Computed values

- Th2PtAu3 (P-6m2, hexagonal): MACE-MPA-0 (machine-learned potential) volume 23 Å³/atom
- Sr2ZrSnO6 (Amm2): PBEsol volume 14 Å³/atom
- WMo3Se8 (P-6m2, hexagonal): PET-MAD-S 1.6+D3(BJ) (machine-learned potential) volume 21 Å³/atom
- CaLiNiP2 (I-4m2, tetragonal): PBEsol volume 14 Å³/atom
- IrCu2Ni (P3m1): PBE net magnetic moment 0.2 μB/atom
- MoIrSi (F-43m, cubic): PET-OMat-S (machine-learned potential) bulk modulus 224 GPa
- RuCo3Si8 (R-3m, rhombohedral), at 2.5 GPa: PBE volume 13 Å³/atom
- wurtzite AlN (P6_3mc, hexagonal), +3% biaxial strain in the (0001) plane, other dimensions held: r2SCAN mean distance to the nearest neighbour 1.921 Å, shortest distance from N to its first shell of neighbours 1.921 Å, longest distance from N to its first shell of neighbours 1.933 Å
- CuPt-ordered InGaSb2 (R3m, rhombohedral): WC (remark: doubtful) shear modulus (Hill average) 23.35 GPa, Young's modulus (Hill average) 59.92 GPa, Poisson's ratio (Hill average) 0.283, Vickers hardness (empirical estimate) 3.526 GPa, longitudinal speed of sound in a polycrystal 3.739 km/s, transverse speed of sound in a polycrystal 2.056 km/s
- RuNbN2 (P4/mmm): PBE lattice constant a 3.107 Å, lattice constant c 4.316 Å, density 8.849 g/cm³, mean distance to the nearest neighbour 2.158 Å, shortest distance from Ru to its first shell of neighbours 2.158 Å, longest distance from Ru to its first shell of neighbours 2.197 Å
- double perovskite Ba2FeMoO6 (Fm-3m, cubic), -0.75% uniaxial strain along [111]: LDA+U net magnetic moment 0.4 μB/atom; vs lab value: unstrained Ba2FeMoO6 (double perovskite, Fm-3m): saturation moment per atom = 0.3 μB (polycrystal, high-field value, low temperature, SQUID magnetometry)
- YPb2TaO6 (Amm2, orthorhombic), +1.5% uniaxial strain along [010]: PET-OMAD-S (machine-learned potential) volume 15 Å³/atom
- Zr2VN3 (C2/m), -1% biaxial strain in the (001) plane: PBEsol lattice constant a 13.70 Å, lattice constant b 3.120 Å, lattice constant c 3.113 Å, density 7.057 g/cm³, mean distance to the nearest neighbour 2.157 Å, shortest distance from N to its first shell of neighbours 2.115 Å
- Sn4SSeTe2 (P2/m), on the lattice of Pb4SSeTe2: PET-MAD-S 1.6 (machine-learned potential) bulk modulus 34 GPa
- ScBiFe2O6 (R3, rhombohedral), +4.5% biaxial strain in the (0001) plane: PBE (remark: doubtful: the run may have ended in a false, metastable or unconverged electronic or spin state) density of states within about 0.2 eV of the Fermi level 0.322 states/eV per atom, spin polarisation near the Fermi level -21.27 %, largest spin moment on one atom 3.964 μB
- FeSi (C2/m, monoclinic): revPBE (remark: doubtful: it includes the strain energy of another functional's geometry) formation energy -0.3 eV/atom; vs lab value: FeSi (P213): formation enthalpy = -19 kcal/mol (298 K)
- In2GaAlN4 (I-4, tetragonal), -1.5% biaxial strain in the (001) plane: PBE+D3 energy relative to the unstrained cell 3.726 meV/atom, mean in-plane stress, positive in tension -3.044 GPa
- LaPt2Si (R-3m, rhombohedral), -1% uniaxial strain along [11-20]: PBEsol mean transverse strain 0.374 %
- InN (P-6m2, hexagonal): PBE density 7.876 g/cm³, mean distance to the nearest neighbour 2.391 Å, lattice constant a 3.262 Å, lattice constant c 2.948 Å, shortest distance from In to another atom 2.391 Å; vs lab value: InN (P63mc): density = 6.81 g/cm³ (298 K)
- YScAlN3 (P3m1, trigonal): PBE (remark: doubtful: it includes the strain energy of another functional's geometry) formation energy -1.5 eV/atom
- CoFe (Amm2, orthorhombic): PBEsol density of states within about 0.2 eV of the Fermi level 0.887 states/eV per atom, spin polarisation near the Fermi level -60.75 %, largest spin moment on one atom 2.722 μB; vs lab value: CoFe (Pm-3m): ordered moment = 2.9 μB (for Fe, ordered alloy, neutron diffraction and magnetometer)
- Zr6CN5 (C2/m, monoclinic), +1.5% biaxial strain in the (010) plane: LDA (VWN) density of states within about 0.4 eV of the Fermi level 0.307 states/eV per atom
- Ge3Si3N8 (C2, monoclinic), +0.8% uniaxial strain along [001]: PBEsol volume 10 Å³/atom
- Cd2ZnSe3 (I-4m2, tetragonal), -3% biaxial strain in the (001) plane, other dimensions held: PBE mean distance to the nearest neighbour 2.540 Å, shortest distance from Cd to its first shell of neighbours 2.620 Å, longest distance from Cd to its first shell of neighbours 2.625 Å